| formula | case | functional | remark | average ICOHP of the Br-Al bonds for added Br coordinated to 1 Al [eV] | average Br–Al ICOBI of added Br atoms coordinated to 1 Al |
|---|---|---|---|---|---|
| AlN(10-10), with one NH2 on each top Al and one H on each top N, after replacing 6.5 NH2 per nm² by Br | 0.93 nm² cell | r2SCAN+rVV10 | from a provisional projection | -6.70 | 0.88 |